Task: estimate the vdW-DF2 result for a (0001)-oriented surface of Ca2Mg4Zn in R-3m, rhombohedral (14.8-Å-thick slab).
Answer: surface energy 0.4 J/m^2